## Bi1 Br3 Sr3 (space group #221)
WC results
lowest optical phonon at the zone centre (negative if imaginary): 36.62 cm⁻¹

## Ag1 Pd5 (space group #123)
DFT (LDA) results
lowest optical phonon at the zone centre (negative if imaginary): 70.05 cm⁻¹

## copper germanium selenide (Cu$_{2}$GeSe$_{3}$) (space group #157)
PET-MAD-S 1.6 (machine-learned potential) results
lowest optical phonon at the zone centre (negative if imaginary): 46.36 cm⁻¹

## Mn1 O3 Sr2 (space group #71), ε = +1% along [010], all other strain components zero
DFT-PBEsol results
lowest optical phonon at the zone centre (negative if imaginary): 124.7 cm⁻¹